Calculations on Hf6Al7 (0001) in R-3m with r2SCAN meta-GGA yield a surface energy of 1.73 J/m².